DFT results

[DFT-r2SCAN] TaMn in Pm-3m, (110) surface, no spin: γ_surf = 3.32 J m-2
[DFT-r2SCAN] HfHO in P-4m2, (103) surface: γ_surf = 1.52 J m-2
[DFT-r2SCAN] BaAgAs in P-6m2, (10-12) surface: γ_surf = 0.75 J m-2
[r2SCAN+rVV10] AgFe2SnC2O4F12 (100) surface in C2/m, no. 12 (remark: perhaps lowered by a distortion): γ_surf = 0.52 J m-2